Calculated properties

Ta2Pd2GeSi (space group Pmc21, no. 26) by MACE-MPA-0 (machine-learned potential) -> lowest optical phonon frequency at Γ (imaginary shown as negative) 72.15 cm^-1
InYO2 (space group Cccm, no. 66) by MACE-MPA-0 (machine-learned potential) -> atomic volume 15 A^3/atom
BaCdIrZn6 (space group P3m1, no. 156) by DFT-PBEsol -> volumetric mass density 8.492 g/cm³, ⟨dNN⟩ 2.717 Å, a-axis lattice constant 5.477 Å, c-axis lattice parameter 6.279 Å, mean distance d_avg of the 18 nearest atoms from the Cd site 3.317 Å
Sc4S3Te3 (space group Cm, no. 8) by rev-vdW-DF2 -> ΔEf -1.6 eV atom⁻¹